DFT results

* ZrHf5C4N2 in P3m1, chlorine-for-carbon substitution (Cl_C) (site 1 of 4), 1 out of 16: DFT-LDA (remark: doubtful: it includes the strain energy of another functional's geometry) substitution energy 2.23 eV
* Cs4HgP2 in R-3m, neutral Hg-on-P antisite, 28-atom cell, from the pure elements: DFT-LDA (remark: doubtful: it includes the strain energy of another functional's geometry) defect formation energy 1.19 eV